At the GGA-PBE level, Co3Al (space group P-3m1) (-1% [11-20] uniaxial strain) shows a volume of 11.5 Å^3/atom. At the MACE-MPA-0 (machine-learned potential) level, Ta2S5 (space group Cmmm) shows a volume of 24.8 Å^3/atom. At the LDA level, In2Ga5As7 (space group R3m) (+1% biaxial strain in the (0001) plane) shows a volume of 24.1 Å^3/atom. At the GFN1-xTB (tight binding) level, AlB7N8 (space group Cmm2) shows a volume of 10.2 Å^3/atom.